Calculated properties

rhombohedral BiBaO3, Na substituting for Bi (NaBi) (site 2 of 2), 1 in 8 / DFT-HSE06 (remark: doubtful: the cell's symmetry or starting geometry may have kept it from a lower structure) / calculated gap between filled and empty levels: 0.000 eV
Al3InP2As2 (Pm), neutral P self-interstitial (P_i), 32-atom cell / DFT-r2SCAN / calculated gap between filled and empty levels: 0.000 eV
BaB2VO6 (R-3) / DFT-HSE06 / calculated gap between filled and empty levels: 2.746 eV / largest spin moment on one atom: 0.986 μB
wurtzite InP (P63mc), Sb substituting for In, 1 in 24 / RS-DDH / calculated gap between filled and empty levels: 0.733 eV
GaIn2PAs2 (P3m1), Pb substituting for In (PbIn) (site 3 of 4), 1 in 12 / DFT (LDA) / calculated gap between filled and empty levels: 0.000 eV
In6ZnGeN8 (Pm), Al substituting for In (AlIn) (site 6 of 6), 1 in 12 / vdW-DF3-opt2 / calculated gap between filled and empty levels: 0.017 eV
ZnCdMgS3 (Cm), neutral Cd-site vacancy (VCd), 36-atom cell / DD-RSH-CAM (remark: doubtful: the k-mesh, or the interpolation on it, may be too coarse) / calculated gap between filled and empty levels: 0.590 eV
Ge5Si3 (Amm2), Ga substituting for Ge (site 3 of 4), 1 in 20 / GFN1-xTB (tight binding) / calculated gap between filled and empty levels: 0.000 eV
Sn2V2S3Se5, neutral S-site vacancy (v_S) (site 2 of 3) in a sheet, 36-atom cell / DFT-HSE06 (remark: doubtful: the cells may be in different spin or electronic states, so their differences needn't come from the stated change) / calculated gap between filled and empty levels: 0.873 eV
GaAl4P3As2 (Cm), neutral As-site vacancy (VAs) (next to 3 Al and 1 Ga), 30-atom cell / r²SCAN50 / calculated gap between filled and empty levels: 2.404 eV / net spin moment of the cell: 1 μB / largest spin moment on one atom: 0.229 μB
InBiO3 (R3c), Ge substituting for Bi (GeBi), 1 in 8 / DFT-HSE06 / calculated gap between filled and empty levels: 2.022 eV / net spin moment of the cell: 1 μB / largest spin moment on one atom: 0.190 μB
WMo3Se6Te2 (P-6m2), P substituting for Te, 1 in 6 / DD-RSH-CAM / calculated gap between filled and empty levels: 0.000 eV